transition-state theory on r2SCAN+rVV10 run on a-Si₃N₄ surface bearing 4.3 NH₂ groups and 4.3 NH groups per nm², RuO4 adsorbed on a full inhibitor layer of butanal (bound by butanal → C4H8O*; 0.9 per nm²), 1.16 nm² cell (remark: not checked against measurements; one patch of a glass that a learned potential made; the slab has a lower form; with estimated vibrations) finished: Arrhenius activation energy of molecular desorption (250 °C) = 0.68 eV, log10 of the prefactor of molecular desorption in s⁻¹ (250 °C) = 15.4, log10 of the rate constant of molecular desorption in s⁻¹ (150 °C) = 7.2, log10 of the rate constant of molecular desorption in s⁻¹ (250 °C) = 8.8, log10 of the rate constant of molecular desorption in s⁻¹ (350 °C) = 9.9
transition-state theory on rev-vdW-DF2//r2SCAN+rVV10 run on W(110) (clean surface), AlCl3 adsorbed on a full inhibitor layer of butanethiol (bound by BuSH → C4H9* + S* + ½ H2; 2.7 per nm²), 1.48 nm² cell (remark: not checked against measurements; the inhibitors move aside, over an unknown barrier; with estimated vibrations) finished: Arrhenius activation energy of molecular desorption (250 °C) = 1.59 eV, log10 of the rate constant of molecular desorption in s⁻¹ (150 °C) = -2.3, log10 of the rate constant of molecular desorption in s⁻¹ (250 °C) = 1.4, log10 of the rate constant of molecular desorption in s⁻¹ (350 °C) = 3.8
transition-state theory on ωB97M-V//r2SCAN+rVV10 run on amorphous SiO2 with 4.1 OH per nm², (dimethylamino)dimethyl(3,3,3-trifluoropropyl)silane adsorbed, 1.45 nm² cell (remark: not checked against measurements; one patch of a glass that a learned potential made; the slab has a lower form) finished: Arrhenius activation energy of molecular desorption (250 °C) = 1.04 eV, log10 of the rate constant of molecular desorption in s⁻¹ (150 °C) = 7.1, log10 of the rate constant of molecular desorption in s⁻¹ (250 °C) = 9.5, log10 of the rate constant of molecular desorption in s⁻¹ (350 °C) = 11.1, log10 of the rate constant of molecular desorption in s⁻¹ (450 °C) = 12.2
transition-state theory on ωB97M-V//r2SCAN+rVV10 run on amorphous TiO₂ film surface with an areal OH density of 4.1/nm², tricarbonyl(trimethylenemethane)ruthenium adsorbed on a full inhibitor layer of ethanol (bound by EtOH + OH* → C2H5O* + H2O; 4.1 per nm²), 1.46 nm² cell (remark: not checked against measurements; one patch of a glass that a learned potential made; with estimated vibrations) finished: Arrhenius activation energy of molecular desorption (250 °C) = 0.63 eV, log10 of the rate constant of molecular desorption in s⁻¹ (150 °C) = 10.0, log10 of the rate constant of molecular desorption in s⁻¹ (250 °C) = 11.4, log10 of the rate constant of molecular desorption in s⁻¹ (350 °C) = 12.4
transition-state theory on rev-vdW-DF2//r2SCAN+rVV10 run on amorphous Al₂O₃ film surface with an areal OH density of 7.2/nm², isopropanol adsorbed, 1.11 nm² cell (remark: not checked against measurements; one patch of a glass that a learned potential made; the slab has a lower form) finished: Arrhenius activation energy of molecular desorption (250 °C) = 0.99 eV, log10 of the rate constant of molecular desorption in s⁻¹ (150 °C) = 5.5, log10 of the rate constant of molecular desorption in s⁻¹ (250 °C) = 7.7, log10 of the rate constant of molecular desorption in s⁻¹ (350 °C) = 9.2, log10 of the rate constant of molecular desorption in s⁻¹ (450 °C) = 10.3
transition-state theory on optB88-vdW//r2SCAN+rVV10 run on pristine Si(100) with tilted dimers in a p(2×2) arrangement, GeH4 adsorbed, 1.18 nm² cell (remark: not checked against measurements) finished: Arrhenius activation energy of molecular desorption (250 °C) = 0.39 eV, log10 of the rate constant of molecular desorption in s⁻¹ (150 °C) = 10.2, log10 of the rate constant of molecular desorption in s⁻¹ (250 °C) = 11.1, log10 of the rate constant of molecular desorption in s⁻¹ (350 °C) = 11.6, log10 of the rate constant of molecular desorption in s⁻¹ (450 °C) = 12.0
transition-state theory on r2SCAN+rVV10 run on bare Ru(0001), tricarbonyl(trimethylenemethane)ruthenium adsorbed on a full inhibitor layer of benzenethiol (bound by PhSH → C6H5* + S* + ½ H2; 1.9 per nm²), 1.57 nm² cell (remark: not checked against measurements; it binds more strongly between the inhibitors; rates may be too high at low temperature; with estimated vibrations) finished: Arrhenius activation energy of molecular desorption (250 °C) = 0.52 eV, log10 of the prefactor of molecular desorption in s⁻¹ (250 °C) = 17.6, log10 of the rate constant of molecular desorption in s⁻¹ (150 °C) = 11.3, log10 of the rate constant of molecular desorption in s⁻¹ (250 °C) = 12.5
transition-state theory on rev-vdW-DF2//r2SCAN+rVV10 run on clean (100) surface of TiN, trimethylindium adsorbed, 1.16 nm² cell (remark: not checked against measurements) finished: Arrhenius activation energy of molecular desorption (250 °C) = 1.04 eV, log10 of the rate constant of molecular desorption in s⁻¹ (150 °C) = 5.8, log10 of the rate constant of molecular desorption in s⁻¹ (250 °C) = 8.2, log10 of the rate constant of molecular desorption in s⁻¹ (350 °C) = 9.8, log10 of the rate constant of molecular desorption in s⁻¹ (450 °C) = 10.9